Simulation summary

crystal, symmetry, system, theory, remark, result
wurtzite ZnO, P63mc, "Sn on Zn's site, charge +2, no free-carrier scattering, 1e20 defects/cm³", r2SCAN + T-matrix and Boltzmann transport, this method missed its lab check on dopants that give free carriers; the change in the bonds probably reaches beyond the atoms calculated; the longest shear waves are probably too slow, average inverse relaxation time for phonon-defect scattering at 0.5 THz (mass term only) 0.0085 ns⁻¹; average inverse relaxation time for phonon-defect scattering at 1 THz (mass term only) 0.14 ns⁻¹
the gas-phase reaction ZnCl2(NH3) → ZnCl2 + NH3, -, -, PBE0-D3(BJ), not checked against measurements, "bond dissociation enthalpy at 298 K 84.4 kJ/mol; reaction entropy change at 298 K, 1 bar 98 J/(mol K)"
gaseous ReOCl3⁺, -, "doublet, cation of: trichlorooxorhenium", ωB97X-D3(BJ), -, minimum Hirshfeld spin population on any Cl atom 0.05; maximum Hirshfeld atomic spin population for Cl 0.15
methylated amorphous SiO2 with 2.8 Si-CH3/nm² and 1.4 OH/nm² (model of SiOCH), -, "reaction [C2H3O2]* + HfCl4 → Cl* + [C2H3O2]HfCl3 at a full inhibitor layer of acetic acid (bound by AcOH + OH* → C2H3O2* + H2O; 0.7 per nm²), 1.45 nm² supercell, gas pressure 10 Pa", transition-state theory on ωB97M-V//r2SCAN+rVV10, not checked against measurements; one patch of a glass that a learned potential made; the slab may have a lower form; with estimated vibrations, "log10 of the site-normalised net rate (s⁻¹) at 150 °C, parallel reactions not considered -4.7; log10 of the site-normalised net rate (s⁻¹) at 250 °C, parallel reactions not considered -4.0; log10 of the site-normalised net rate (s⁻¹) at 350 °C, parallel reactions not considered -3.6"
a free-standing (100) film of 6 cation layers cut from θ (C2/m) Al2O3, -, "indexed on a 11.8 × 2.9 × 5.6 Å cell, 2×1 cell, with 3 H2O taken up on each face per 33 Å² cell", one-shot HSE06 on r2SCAN+rVV10 orbitals and geometries, not checked against measurements; some molecules are loosely bound and turn easily; sensitive to the arrangement of H; the k-mesh can miss a band edge, "mean electron affinity χ of the two faces, referenced to the bulk conduction band minimum -0.24 eV"
Ce-doped polar orthorhombic ZrO2 (Pca2₁) with Ce on 12.5% of cation sites, -, "biaxially strained (-2%) (001) film, one Zr28Ce4O64 special quasi-random supercell, monodomain state, direction 1 the long axis and direction 3 the polar axis, with P measured from fluorite", DFT-LDA, not checked against measurements, elastic constant C11 422 GPa; elastic constant C22 396 GPa; elastic constant C33 422 GPa; elastic constant C23 162 GPa; elastic constant C13 162 GPa; elastic constant C12 202 GPa
reaction Al(CH3O)* → Al* + CH3O* on Al-terminated Al3Ta(110), -, -, harmonic transition-state theory on rev-vdW-DF2, "this method missed its lab check on barriers; no saddle, as the path falls straight to the products", "200 °C forward rate constant, log10(k/s⁻¹) 10.2; 300 °C forward rate constant, log10(k/s⁻¹) 10.7; 400 °C forward rate constant, log10(k/s⁻¹) 11.0; log10 of the reverse rate constant in s⁻¹ at 300 °C, per site at unit coverages 7.5"
"aqueous cleavage of the In-O bond of In(OH)2(H2O)-OZn(OH)(H2O)2 (a cluster model of an oxide of In, Ga, Zn or Sn, such as IGZO or ITO) by H3PO4", -, "3 extra explicit H2O, [etchant] = 1 M, incoming ligand coordinates to the metal first", ωB97M-V/SMD//B3LYP-D4, "this method missed its lab check; includes the metal's uptake of water; the metal may hold too few waters; forms with a further bridge, which can be much lower, were left out", "complexation free energy at 25 °C (reactant complex minus separated reactants) -46.2 kJ/mol; ΔG‡(TS1) vs. separated reactants (In–O formation, 25 °C) -23.4 kJ/mol; ΔG of the first intermediate (bond unbroken, new non-aqua ligand on the metal) vs. separated reactants at 25 °C -69.2 kJ/mol; relative Gibbs energy ΔG of INT2 (bond uncleaved, incoming non-water group bound to the metal, 25 °C, separated reactants as zero) -53.6 kJ/mol; G(TS3, In-O breaking) − ΣG(isolated reactants) at 25 °C -43.5 kJ/mol; G(product complex) − G(separated reactants) at 25 °C -54.3 kJ/mol"
aqueous [Co(C2H7NO)2(H2O)2]²⁺, -, "octahedral, quartet, ligand bound by 2 alcohol OH and 2 amine N, protonated at coordinated alcohol O ×2; ligand, in any protonation state: ethanolamine", B3LYP-D4/C-PCM with no outer waters, -, highest harmonic vibrational frequency 3829 cm^-1
reaction Ru(cyclo[C(CH(CH3)2)CHCHC(CH2)CHCH])(chd)* → Ru(chd)* + cyclo[C(CH(CH3)2)CHCHC(CH2)CHCH]* on Ru(0001), -, "chd: 1,3-cyclohexadiene", RPBE//rev-vdW-DF2, this method puts whole depositions too far uphill, reaction energy with each species adsorbed separately -1.02 eV
gas-phase reaction Ti(N(CH3)2)4 + Si(OH)(NH2)3 → Ti(OSi(NH2)3)(N(CH3)2)3 + HN(CH3)2, -, second reactant: a molecular model of a silanol on nitride; surface modeled: silicon nitride, ωB97M-V//ωB97X-D3(BJ), not checked against measurements, enthalpic barrier at 298 K from infinitely separated reactants along the singlet reaction path -21.7 kJ/mol
adsorbate-free GaAs(110), -, "reaction Si (adatom) + Ga (top layer) → Si (top layer) + Ga (adatom) (an adatom's exchange into the top layer), surface cell area 1.35 nm²", HSE06-D3(BJ)//r2SCAN+rVV10, not checked against measurements, "reaction energy, E(products) − E(reactants) -0.85 eV; energy of reaction to the product, lowest-energy site found -0.82 eV"
(001)-oriented polar orthorhombic Hf0.5Zr0.5O2 (space group Pca2_1) between short-circuited tungsten-terminated WN(0001) electrodes, -, "8 cation planes in the ordered alloy film, lattice mismatch taken up by straining the NiAs-type WN, sharp-interface monodomain model, polarization relative to the cubic fluorite parent", LDA on r2SCAN+rVV10 geometries, the same calculation in HSE06 missed its lab check; the electrode is strained by up to 7.2%, n-type Schottky barrier with polarisation pointing away from the interface 1.81 eV; electron Schottky barrier height with polarization pointing toward the interface 1.75 eV; EF − EV at the interface that the polarisation points away from 2.19 eV; p-type SBH (polarization into the interface) 2.25 eV
gas-phase dissociation InMeCl2 → InCl2 + CH3, -, -, r2SCAN-D4//ωB97X-D3(BJ), not checked against measurements, bond dissociation energy D_0 2.40 eV
gaseous PtF5⁺, -, "triplet, cation of: platinum pentafluoride", PBE0-D3(BJ)//ωB97X-D3(BJ), "the singlet is spin-contaminated, so the true gap is probably about twice this", singlet–triplet electronic energy gap (ES − ET) 0.15 eV
hexagonal GaN (P63mc) in which Ge substitutes for 2.08% of the Ga (dopant concentration 9.2×10²⁰ cm⁻³), -, "periodic dopants in charge state q = 0, undoped lattice parameters from r2SCAN, w/o SOC", DFT (r2SCAN), not checked against measurements, ΔEV on doping (host-core aligned) -0.039 eV; fraction of spectral weight preserved at the valence band edge 98 %; Ge character at the top of the valence band 0.1 %; doping-induced conduction band edge shift (aligned at the host cores) -0.084 eV; remaining spectral weight at the bottom of the conduction band 99 %; fraction of the conduction band edge state on germanium 1.6 %
non-crystalline Si3N4, -, "one Ne atom, most stable location in one simulation box, center-to-nearest-atom distance in undisturbed glass: 2.43 Å, shortest contact: Ne···N 2.50 Å", rev-vdW-DF2 on r2SCAN+rVV10 geometries, not checked against measurements; a learned potential made the glass, "binding energy of the dissolved species in the host (free gas as zero, negative if bound) 0.43 eV"
gaseous NBr3, -, name: nitrogen tribromide, binary-encounter-Bethe (BEB) theory on Hartree-Fock orbitals with an ωB97M-V threshold, not checked against measurements, total electron impact ionisation cross-section at 10 eV 0.0448 Å²; total electron impact ionisation cross-section at 12 eV 0.547 Å²; total electron impact ionisation cross-section at 15 eV 2.49 Å²; total electron impact ionisation cross-section at 20 eV 5.71 Å²; total electron impact ionisation cross-section at 30 eV 9.75 Å²; total electron impact ionisation cross-section at 50 eV 12.8 Å²
non-crystalline Si2N2O, -, "reaction Si-N + HF → Si-F + H-N of one molecule with one Si-N bond, one scissile bond of 1.75 Å selected for a low-lying transition state, with 4 N around the target Si and 3 Si around the leaving N, whose other bonds are at 115° and 154° to it", r2SCAN+rVV10, a learned potential made the glass; the attacked bond doesn't fully break, ZPE correction to the barrier measured from the separated reactants (free gas and empty glass) 0.03 eV; ZPVE contribution to the reaction energy ΔEr (w.r.t. the gas-phase reactant and guest-free glass) 0.13 eV
"K–Os pair (neutral atoms, isolated)", -, "lowest state found, E(AB) − E(A) − E(B)", scalar-relativistic ωB97M-V, not checked against measurements, interaction energy at a separation of 0.7 Å 629.3 eV; interaction energy at a separation of 0.8 Å 374.8 eV; interaction energy at a separation of 0.9 Å 227.5 eV
amorphous InGaZnO4 (a-InGaZnO4), -, "O atom (neighbours Ga at 1.90 Å (which has 4 O), In at 2.11 Å (5 O), In at 2.13 Å (5 O); 2.66 Å from the defect) at an O vacancy holding one H (charge -1; as H on metal; the missing O was bonded to 1 In, 1 Ga and 1 Zn; nearest metals In at 1.8 Å, Zn at 1.9 Å, Ga at 2.1 Å, In at 2.7 Å and In at 3.5 Å)", LAK on r2SCAN geometries, "such values missed their lab check; a learned potential made the glass; it may ionize in a larger cell; metals trap two of the electrons, and in HSE06 such forms are almost never as stable as charge +1", ¹⁷O quadrupole coupling C_Q (eQV_zz/h) 3.42 MHz; quadrupole asymmetry parameter η 0.60
non-crystalline Ta2O5, -, "one He atom, bottleneck geometry for a single cell: centre to nearest atom of the empty glass 1.83 Å, ring composition 6 Ta and 6 O, shortest guest–glass separation He···O 2.04 Å", rev-vdW-DF2 on r2SCAN+rVV10 geometries, not checked against measurements; a learned potential made the glass, "permeation energy barrier ΔE_perm (top of the easiest pathway through the glass, with the free gas as zero) 1.06 eV; migration energy Em (deepest site to the peak of the lowest-barrier path across the glass) 1.14 eV"
amorphous In-Ga-O with In:Ga = 1:5, -, "O atom (neighbours Ga at 1.80 Å (which has 4 O), Ga at 1.80 Å (4 O); 2.68 Å from the defect) at an O vacancy holding one H (charge -1; as H on metal; the missing O was bonded to 3 Ga; nearest metals Ga at 1.6 Å, In at 1.8 Å, Ga at 2.1 Å, Ga at 3.1 Å and Ga at 3.4 Å)", HSE06 on r2SCAN geometries, "such values missed their lab check; a learned potential made the glass; metals trap two of the electrons, and in HSE06 such forms are almost never as stable as charge +1", ¹⁷O quadrupole coupling C_Q (eQV_zz/h) 5.44 MHz; quadrupole asymmetry parameter η 0.87
"Ar–Zn pair (neutral atoms, isolated)", -, "lowest state found, E(AB) − E(A) − E(B)", scalar-relativistic ωB97M-V, not checked against measurements, interaction energy at a separation of 1.8 Å 4.320 eV; interaction energy at a separation of 2 Å 2.396 eV; interaction energy at a separation of 2.2 Å 1.377 eV; interaction energy at a separation of 2.4 Å 0.796 eV; interaction energy at a separation of 2.6 Å 0.452 eV; interaction energy at a separation of 2.8 Å 0.248 eV